DFT results

Within r²SCAN, zirconium at the Σ3 (112)[1-10] symmetric tilt grain boundary in fcc aluminum (most open Al substitutional site, solute coverage 1/0.78 nm⁻²) (remark: this method missed its lab check; may depend on the cell's size) is found to have a segregation energy relative to a substitutional site in bulk Al (negative = favorable segregation) of -0.29 eV.